formula, system, theory, remark, ΔEFS vs. neutral site + H2O(g) [eV]
O vacancy near the interface of SiO2 on polar GaN surfaces, "1.1 Å into the amorphous SiO2 from interface 2, the N face, (000-1), of GaN against SiO2, total charge 0, reaction: Si-Si + H2O → Si-OH + H-Si", RPBE, one path at one site in one model; an end point may not be fully relaxed; the path dips below its end; not checked against measurements, 0.99